DFT results

Q: What does rev-vdW-DF2//r2SCAN+rVV10 give for a full inhibitor layer of 1,2-ethanedithiol (bound by ethanedithiol → C2H5S2* + ½ H2) on bare W(110) surface (1.48 nm² cell, 3.4 molecules per nm²) (remark: r2SCAN+rVV10 missed its lab check on layers' densities and losses; a denser layer of further products may form)?
A: The mean ΔE_rxn per molecule is -3.15 eV.

Q: What does RPBE//r2SCAN+rVV10 give for a full inhibitor layer of benzoic acid (bound by PhCOOH → C7H5O2* + ½ H2) on bare TiN(100) slab (1.78 nm² cell, 5.6 molecules per nm²) (remark: r2SCAN+rVV10 missed its lab check on layers' densities and losses; its electronic state is in doubt)?
A: The mean ΔE_rxn per molecule is -0.52 eV.

Q: What does RPBE//r2SCAN+rVV10 give for a full inhibitor layer of butanethiol (bound by BuSH → C4H9S* + ½ H2) on Ru(0001) + (2×2)-O_hcp at θ = 1/4 (1.76 nm² cell, 5.7 molecules per nm²) (remark: r2SCAN+rVV10 missed its lab check on layers' densities and losses)?
A: The mean ΔE_rxn per molecule is -0.13 eV.

Task: estimate the ωB97M-V//r2SCAN+rVV10 result for a full inhibitor layer of dichlorodimethylsilane (bound by SiMe2Cl2 + H* → SiC2H6Cl* + HCl) on amorphous HfO2 with 6.7 OH per nm² (1.19 nm² cell, 3.3 molecules per nm²) (remark: r2SCAN+rVV10 missed its lab check on layers' densities and losses; one patch of a glass that a learned potential made).
Answer: mean ΔE_rxn per molecule -0.47 eV